Compound & System & Method & Remark & Result \\
\hline
aqueous cleavage of the Si-H bond of Si(SiH3)(PH2)(OH)-H (a cluster model of silicon with phosphorus) by HF & 3 additional explicit water molecules, 1 M etchant, associative pathway, not the lowest path found & r2SCAN-D4/SMD//B3LYP-D4 & this method missed its lab check; a structure keeps a stray imaginary mode & Gibbs energy barrier at 25 °C (largest rise from the reactants or any minimum reached first) 52.7 kJ/mol \\
cleavage of the Ga–P bond by aqueous OH⁻ in the Ga(OH)2(H2O)-PH2 cluster model of GaP & 1 further explicit water, etchant at 1 mol/L, an alternative to the lowest path found, hydrolysis & ωB97M-V/SMD//B3LYP-D4 & this method missed its lab check; the metal has fewer neighbors than in many solids, so may react far more easily than its film; the metal may hold too few waters; with so few waters the separated reactants lie too high, so the etchant seems too reactive; ωB97M-V's barriers on metals are below measured ones & Gibbs energy barrier at 25 °C (largest rise from the reactants or any minimum reached first) 109.4 kJ/mol \\
cleavage of the Ta–O bond by aqueous HF2⁻ in the TaO(OH)2-OTaO(OH)2 cluster model of Ta2O5 & explicit solvation by 3 further H2O, 1 mol dm⁻³ etchant, mechanism in which the metal first coordinates the new ligand & PBE0-D3(BJ)/SMD//B3LYP-D4 & this method missed its lab check; rough, as its top isn't a saddle; the metal has fewer neighbors than in many solids, so may react far more easily than its film; the metal may hold too few waters; ωB97M-V's barriers on metals are below measured ones; forms with a further bridge, which can be much lower, were left out & Gibbs energy barrier at 25 °C (largest rise from the reactants or any minimum reached first) 68.2 kJ/mol; log10 of the Eyring rate per bond in s⁻¹ (25 °C, 1 mol/L of etchant) 0.9 \\
[B(OH)F2-F]⁻ + OH⁻ reaction (B–F bond cleavage, aqueous) & plus 3 explicit H2O, etchant conc. 1 M, proceeding directly with no adduct on a path other than the lowest found & PBE0-D3(BJ)/SMD//B3LYP-D4 & this method missed its lab check; continuum solvation is poor at so high a charge & Gibbs energy barrier at 25 °C (largest rise from the reactants or any minimum reached first) 133.1 kJ/mol \\
attack of aqueous OH⁻ on the SiGe cluster model SiH2(OH)-Si(SiH3)(GeH3)2 with cleavage of the Si–Si bond & microsolvated by 3 additional H2O, c(etchant) = 1 mol/L, direct path without an adduct & ωB97M-V/SMD//B3LYP-D4 & this method missed its lab check & Gibbs energy barrier at 25 °C (largest rise from the reactants or any minimum reached first) 71.0 kJ/mol; log10 of the Eyring rate per bond in s⁻¹ (25 °C, 1 mol/L of etchant) 0.4; log10 of the second-order Eyring rate constant per bond in L mol⁻¹ s⁻¹ (25 °C, dilute limit) 2.5 \\
the aqueous oxidation of the Ge-H bond of Ge(SiH3)2(OH)-H (a cluster model of SiGe) by peracetic acid & 3 further explicit waters, etchant at 1 mol/L, one-step oxidation & ωB97M-V/SMD//B3LYP-D4 & this method missed its lab check; B3LYP-D4 and ωB97M-V disagree, so the saddle may be misplaced; probably too high, as this functional overestimates saddles with a long O-O bond; ωB97M-V's barriers for Ge and SiGe are far above those from measured etch rates & Gibbs energy barrier at 25 °C (largest rise from the reactants or any minimum reached first) 126.6 kJ/mol; log10 of the Eyring rate per bond in s⁻¹ (25 °C, 1 mol/L of etchant) -9.4; log10 of the second-order Eyring rate constant per bond in L mol⁻¹ s⁻¹ (25 °C, dilute limit) -9.4 \\
aqueous Si-O scission with HF as the etching species (SiF3-OSiH3 cluster for SiO2) & 3 additional explicit water molecules, 1 M etchant, associative mechanism & ωB97M-V/SMD//B3LYP-D4 & this method missed its lab check & Gibbs energy barrier at 25 °C (largest rise from the reactants or any minimum reached first) 33.7 kJ/mol; log10 of the Eyring rate per bond in s⁻¹ (25 °C, 1 mol/L of etchant) 6.9; log10 of the second-order Eyring rate constant per bond in L mol⁻¹ s⁻¹ (25 °C, dilute limit) 6.9 \\
the aqueous cleavage of the Si-N bond of Si(OSiH3)2(OH)-NHSiH3 (a cluster model of silicon oxynitride) by F⁻ & 3 further explicit waters, etchant at 1 mol/L, associative path & ωB97M-V/C-PCM//B3LYP-D4 & this method missed its lab check; ωB97M-V's Si-N barriers are far below those from measured etch rates & Gibbs energy barrier at 25 °C (largest rise from the reactants or any minimum reached first) 61.3 kJ/mol; log10 of the Eyring rate per bond in s⁻¹ (25 °C, 1 mol/L of etchant) 2.1 \\